{"compound": "sapphire (alumina)", "system": "Ga-Cl pair (Ga_Al–Cl_O), charge +2, spin 1/2, about C1 symmetry, nucleus: O with 3 Al at 1.87 to 2.04 Å and 1 Ga at 2.11 Å, 2.64 Å from the atom with the most spin", "method": "DD-PBE0 on HSE06 geometries", "isotropic ¹⁷O hyperfine coupling a [MHz]": -4.28, "axial ¹⁷O hyperfine coupling b (A∥ = a + 2b) [MHz]": -4.68, "net spin on the atom (in its Voronoi cell) [electrons]": 0.024}
{"compound": "monoclinic hafnium oxide", "system": "Sc-Sc pair (Sc_Hf–Sc_Hf), charge -1, spin 1/2, about C1 symmetry, nucleus: O with 2 Sc at 2.14 to 2.17 Å and 1 Hf at 2.21 Å, with the most spin", "method": "PBEsol on HSE06 geometries", "remark": "this charge is never the stable one", "isotropic ¹⁷O hyperfine coupling a [MHz]": -19.7, "axial ¹⁷O hyperfine coupling b (A∥ = a + 2b) [MHz]": -81.8, "quadrupole coupling eQVzz/h of ¹⁷O [MHz]": -9.22, "net spin on the atom (in its Voronoi cell) [electrons]": 0.568}